clean W(110), reaction Mo(CO)6 → Mo(CO)5* + CO* at a full inhibitor layer of 1-hexyne (bound by BuCCH → C6H9* + ½ H2; 5.4 per nm²), less one molecule per cell,, surface cell area 1.48 nm², p = 10 Pa by transition-state theory on optB88-vdW//r²SCAN+rVV10 (remark: not checked against measurements; a structure isn't fully relaxed; an upper limit; from a constrained structure, not a true saddle; other bonds change too; the top may be a constrained point on the way into the layer; the true top may be higher; with estimated vibrations) => log10 of the reactive sticking coefficient at 250 °C -23.8
elementary step CH₃NCH(O)O* + * → CH₃N* + HCOO* on Cu(111) by RPBE//rev-vdW-DF2 (remark: not checked against measurements) => ΔE_r (each adsorbed species calculated separately) -1.49 eV
amorphous Si3N4 with 4.3 NH2 and 4.3 NH per nm², reaction N-H* + SiH2I2 → N-SiH2I* + HI, 1.16 nm² cell by ωB97M-V//r²SCAN+rVV10 with a CCSD(T) cluster correction (remark: not checked against measurements; its edge-sharing tetrahedra may be unusually reactive; one patch of a glass that a learned potential made; the adsorbed by-product has given its proton to another atom; the slab has a lower form) => reaction energy to the adsorbed products, relative to the separated reactants -1.42 eV, product desorption energy 1.04 eV
CH₃NC(CH₃)O(ads) → CH₃NC(CH₂)O(ads) + H(ads) on the Ru(101̄1) surface by harmonic transition-state theory on optB88-vdW//rev-vdW-DF2 (remark: the same calculation in rev-vdW-DF2 missed its lab check on barriers) => log10 of the forward rate constant in s⁻¹ at 200 °C 7.5, log10 of the forward rate constant in s⁻¹ at 300 °C 8.4, log10 of the forward rate constant in s⁻¹ at 400 °C 9.1, log10 of the reverse rate constant in s⁻¹ at 300 °C, per site at unit coverages 6.0
aqueous [In(C₆H₄NO₂)(H₂O)₄]²⁺ ion, octahedral, singlet, ligand bound by 1 carboxyl O and 1 ring N; ligand, in any protonation state: picolinate by B3LYP-D4/C-PCM with no outer waters => max. harmonic vib. freq. 3797 cm^-1
a-HfO₂ (6.7 OH/nm²), MoF6 adsorbed, lateral cell area: 1.19 nm² by r²SCAN+rVV10 (remark: includes a rearrangement of the surface; one patch of a glass that a learned potential made) => adsorption-induced change in cell dipole moment, positive with the positive end outward -0.25 e Å, ZPE correction to the adsorption energy 0.09 eV, ΔS_ads^harm at 250 °C, 1 bar -181 J/(mol K)
InGaZnO4 (P2/m), F on O's site next to interstitial F, Ga and Zn ordered in rows, charge +1, spin 1/2, on the O site with 2 Ga and 2 Zn at a mean 1.99 Å, about C1 symmetry, nucleus: Ga with 5 O at 1.89 to 2.09 Å, 3.5 Å from the atom with the most spin by r²SCAN on HSE06 geometries (remark: the sign means little, as η is near 1) => ⁶⁹Ga quadrupolar coupling constant C_Q 6.57 MHz
RuAl (No. 221), Ru-site Cu (Cu_Ru) by r2SCAN meta-GGA (remark: not checked against measurements) => formation energy above that of the most favorable Cu site, at the Ru-rich extreme where the formation energy of a native defect falls to zero 0.00 eV, formation energy above that of the most favorable Cu site, at the Al-rich extreme where the formation energy of a native defect falls to zero 0.00 eV, formation energy relative to the most stable Cu site, at the midpoint of the chemical potential range 0.00 eV